Simulation summary

HSE06 gives N at the Se position in Ag2CdSnSe2S2 (Fmm2, #42) a transition level above valence band (0/-1) of 0.47 eV and a transition level below conduction band (0/-1) of 0.43 eV.
r²SCAN with HSE06 band edges gives N on O's site in (H3O)LiSO4 (Pna21) (site 4a at 0.01 0.3 0.47) a zero phonon line (electron capture at charge 0) of 5.47 eV, a relaxation energy (electron capture at charge 0) of 2.30 eV, a mean phonon energy (electron capture at charge 0) of 101 meV, a classical barrier to nonradiative capture (electron capture at charge 0) of 1.09 eV, an emission peak if radiative (electron capture at charge 0) of 3.17 eV and an emission width at 300 K (electron capture at charge 0) of 1.16 eV.
r2SCAN gives a (1 1 2)-oriented surface of Y2Ni3PdGa4 intermetallic (P-4m2, #115) (top layer NiGa, then Y2NiPdGa2) a tensile surface stress averaged over directions of 1.4 N/m.
r2SCAN predicts that a (10-10)-oriented surface of zirconium iron silicide (Zr2Fe3Si) (P63/mmc, #194) (top layer Zr2Fe, then 2 Fe) has an outer atoms move out from slab middle (Zr) of 0.03 Å and an outer atoms move out from slab middle (Fe) of -0.01 Å.
DD-RSH-CAM predicts that F at the O position in valentinite (Sb2O3) (direct coordinates 0.25 0.25 0.52, Wyckoff symbol 4c) has a transition level above valence band (+1/-1) of 3.06 eV and a transition level below conduction band (+1/-1) of 0.79 eV.
HSE06 predicts that Pt migration by the interstitial mechanism in InGaZnO4 (P2/m) (ordered crystalline, charge +2) has a migration barrier (along [0 1 0]) of 2.43 eV.
HSE06 predicts that a vacant O site in sarabauite (CaSb10O10S6) (8f (0.02, 0.17, 0.48)) (remark: further charges may be stable; The perfect crystal gains by a distortion that a defect or a carrier set off in another calculation, so it is probably unstable at 0 K, and these numbers are for the undistorted form) has a transition level above valence band (+2/0) of 1.20 eV and a transition level below conduction band (+2/0) of 1.30 eV.
r²SCAN with HSE06 band edges gives Zn at the Y position in cubic Y2O3 (Ia-3, #206) (on the 24d position, fractional coordinates 0.28, 0, 0.25) an emission width at 300 K (electron capture at charge 0) of 0.62 eV.
r²SCAN+rVV10 predicts that a disordered solid solution of Sn0.762Mo0.238S2 (P-3m1, #164) has a mean nearest neighbour distances (Sn–S) of 2.57 Å and a mean nearest neighbour distances (Mo–S) of 2.47 Å.
r2SCAN gives Ga at the Sn position neighboring a vacant O site in rutile SnO2 (P42/mnm, #136) a binding energy (positive if they attract) (Ga_Sn(-1) + v_O(+2) → Ga_Sn–v_O(+1)) of 1.48 eV.
r2SCAN gives a neutral vacant O site in LiNbO3-type ZnTiO3 (O-rich) a formation energy of 5.4 eV.
r2SCAN gives a (1 0 0)-oriented NaPb2IO6 surface (P21/c, #14) (top layer a half layer of Na, then O) an outer atoms move out from slab middle (Na) of -0.27 Å.
r2SCAN predicts that a (0001)-oriented surface of titanium aluminum nitride (Ti2AlN) (R3m, #160) (top layer Al, then Ti and N) has a work function of 4.0 eV.
r²SCAN with HSE06 band edges predicts that N at the O position in ordered In0.25Ga1.75O3 (P-1, #2) (2i site, fractional coordinates 0.46, 0.19, 0.97, growth regime where this defect forms most readily) has a formation energy with Fermi level at valence band top (charge +1) of 1.88 eV, a formation energy with Fermi level at valence band top (charge 0) of 2.98 eV and a formation energy with Fermi level at valence band top (charge -1) of 4.74 eV.
HSE06 predicts that HfGeBr6 (C2/m, #12) has a theoretical layer band gap of 3.27 eV.
r2SCAN predicts that a (0 1 1)-oriented CuGaSeS surface (I212121, #24) (top layer S, then Ga, from the bulk band edges) has an ionization energy of 5.4 eV.